Calculated properties

| Formula | Case | Theory | Remark | Result |
|---|---|---|---|---|
| non-crystalline Al₃O₃N | reaction Al-N + H2 → Al-H + H-N of one molecule with one Al-N bond, for a representative 1.89 Å bond between the Al under attack (bound to 1 O, 3 N) and the leaving-group N (bound to 4 Al, at 82°, 88° and 114° to the bond) | r²SCAN+rVV10 | a learned potential made the glass | calculated supercell bandgap at the Γ point prior to insertion of the molecule 3.63 eV; calculated Eg (supercell, Γ, pre-reaction complex) 3.62 eV |
| non-crystalline Si₂N₂O | reaction Si-N + HCl → Si-Cl + H-N of one molecule with one Si-N bond, cleavage of one typical 1.76 Å bond between the attacked Si (bonded to 1 O, 3 N) and N (bonded to 3 Si, at 134° and 139° to the cleaved bond) | PBE0-D3(BJ) on r²SCAN+rVV10 geometries | a learned potential made the glass | calculated supercell bandgap at the Γ point prior to insertion of the molecule 5.91 eV; calculated Eg (supercell, Γ, pre-reaction complex) 5.82 eV; calculated Eg (Γ point, TS) 5.77 eV; calculated Γ-point electronic gap of the cell in the reaction's final state 5.88 eV |
| hydrogenated a-SiC containing 42 atom % H (Si₄₀C₄₄H₆₀ supercell) | reaction Si-C + HBr → Si-Br + H-C of one molecule with one Si-C bond, for cleavage of one typical Si–C bond of length 1.88 Å, Si center bound to 4 C, departing C bound to 2 H and 2 Si, angles at C of 107°, 108° and 111° to the bond | PBE0-D3(BJ) on r²SCAN+rVV10 geometries | the glass is a bond-switching model | calculated supercell bandgap at the Γ point prior to insertion of the molecule 4.32 eV; calculated Eg (supercell, Γ, pre-reaction complex) 4.31 eV; calculated Γ-point electronic gap of the cell in the reaction's final state 4.34 eV |
| non-crystalline TeO₂ | reaction Te-O + NH3 → Te-NH2 + H-O of one molecule with one Te-O bond, attack at the Te of one TeO4 unit, 1.99 Å bond taken as typical, leaving O shared by 2 Te with a bridging angle of 126° | PBE0-D3(BJ) on r²SCAN+rVV10 geometries | a learned potential made the glass; a higher saddle may lie on the way | calculated Eg (Γ point, TS) 4.58 eV |
| amorphous InGaZnO4 | reaction Zn-O + H2 → Zn-H + H-O of one molecule with one Zn-O bond, at one 1.99 Å bond picked as typical, with the attacked Zn bonded to 4 O, and the leaving O to 3 Zn and 1 In at angles of 107°, 108° and 126° to the bond | PBE0-D3(BJ) on r²SCAN+rVV10 geometries | a learned potential made the glass; reducing the cations instead may be far more favourable | calculated Eg (Γ point, TS) 3.08 eV; calculated Γ-point electronic gap of the cell in the reaction's final state 2.78 eV |
| non-crystalline ZrO₂ | reaction Zr-O + HBr → Zr-Br + H-O of one molecule with one Zr-O bond, at a typical 2.05 Å bond making Zr–O–Zr angles of 98° and 140°, target Zr bonded to 7 O, leaving O to 3 Zr | PBE0-D3(BJ) on r²SCAN+rVV10 geometries | a learned potential made the glass | calculated supercell bandgap at the Γ point prior to insertion of the molecule 5.95 eV |
| non-crystalline Y₂O₃ | reaction Y-O + HBr → Y-Br + H-O of one molecule with one Y-O bond, one typical site: 2.2 Å bond, attacked Y with 6 O neighbors, leaving O with 4 Y neighbors, angles to the bond 104°, 106° and 134° | PBE0-D3(BJ) on r²SCAN+rVV10 geometries | a learned potential made the glass; the molecule falls apart with no barrier; the attacked bond doesn't fully break | calculated Γ-point electronic gap of the cell in the reaction's final state 5.66 eV |
| non-crystalline HfSiO₄ | reaction Si-O + HCl → Si-Cl + H-O of one molecule with one Si-O bond, at one 1.57 Å bond of the attacked SiO4 unit, selected for low transition-state energy, the leaving O bridging 1 Si and 1 Hf at an angle of 163° | PBE0-D3(BJ) on r²SCAN+rVV10 geometries | a learned potential made the glass; the molecule splits at another bond first; the attacked bond doesn't fully break | calculated Γ-point electronic gap of the cell in the reaction's final state 6.18 eV |